First-principles data

With RPBE//PBE0-D3(BJ), we obtain for the gas-phase reaction SiH4 → SiH2 + H2 (remark: the same calculation in ωB97M-V missed its lab check on main-group barriers; the saddle lies below the separated products) an enthalpy barrier at 298 K for one step of 207.3 kJ/mol.